L12 ZrRh$_{3}$ (110), top layer half a layer of Rh, then ZrRh
functional: r2SCAN meta-GGA
tensile surface stress averaged over directions: 1.8 N/m

MgAl$_{2}$O$_{4}$ spinel, magnesium vacancy (V$_{\mathrm{Mg}}$)
functional: HSE06 hybrid DFT
emission width at 300 K (electron capture at charge -1): 0.80 eV

hafnium zirconium oxide Hf$_{7}$ZrO$_{16}$ [P-1, triclinic], substitutional iron impurity at the hafnium site (Fe$_{\mathrm{Hf}}$), site 2i at 0.33 0.59 0.47
functional: r2SCAN with HSE06 band edges
remark: further charges may be stable
zero phonon line (hole capture at charge -2): 3.65 eV
relaxation energy (hole capture at charge -2): 0.82 eV
mean phonon energy (hole capture at charge -2): 71 meV
lower bound on the Huang Rhys factor (hole capture at charge -2): 11.5
classical barrier to nonradiative capture (hole capture at charge -2): 2.45 eV
emission peak if radiative (hole capture at charge -2): 2.83 eV

neodymium aluminum germanide Nd$_{2}$AlGe$_{6}$ [C2/m, monoclinic], (001) slab, top layer 4 Ge, then Al
functional: r2SCAN meta-GGA
surface energy: 0.9 J/m²

gallium arsenide GaAs, magnesium-tin pair (Mg$_{\mathrm{Ga}}$–Sn$_{\mathrm{Ga}}$)
functional: HSE06 hybrid DFT
net spin moment (charge 0): 0 μB

hafnium oxide HfO$_{2}$, fluorine interstitial migration, monoclinic, charge state -1
functional: RPA+ on HSE06's orbitals
remark: this method missed its lab check
migration barrier (within the (1 0 0) plane): 1.64 eV

copper zinc tin sulfide Cu$_{2}$ZnSnS$_{4}$ [I-4, tetragonal], substitutional fluorine impurity at the sulfur site (F$_{\mathrm{S}}$), in the growth that favours it most
functional: r2SCAN with HSE06 band edges
remark: further charges may be stable
formation energy with Fermi level in mid gap: 1.25 eV

L21 TmAu$_{2}$In (110), top layer TmAu$_{2}$In, then TmAu$_{2}$In
functional: r2SCAN meta-GGA
surface energy: 1.1 J/m²

BaAl2Te4 [P4/nbm], N on Te's site, in the growth that favours it most
functional: r2SCAN+rVV10 with HSE06 band edges
remark: further charges may be stable
formation energy with Fermi level at valence band top (charge 0): 3.68 eV
formation energy with Fermi level at valence band top (charge -1): 4.28 eV

magnesium cadmium oxide MgCdO$_{2}$ [R3m, rhombohedral], substitutional lithium impurity at the cadmium site (Li$_{\mathrm{Cd}}$)
functional: r2SCAN with HSE06 band edges
remark: further charges may be stable
transition level above valence band (0/-1): 0.98 eV
transition level below conduction band (0/-1): 1.19 eV

Mg$_{2}$SiO$_{4}$ [P-3m1, trigonal], substitutional lithium impurity at the magnesium site (Li$_{\mathrm{Mg}}$), site 3f at 0.5 0 0.5
functional: r2SCAN with HSE06 band edges
remark: further charges may be stable
unpaired electrons (charge 0): 1
unpaired electrons (charge -1): 0.00

Cu$_{2}$ZnSiSe$_{3}$S (110) [Cm, monoclinic], top layer half a layer of Se, then Zn, from the bulk band edges
functional: r2SCAN meta-GGA
ionization potential: 5.1 eV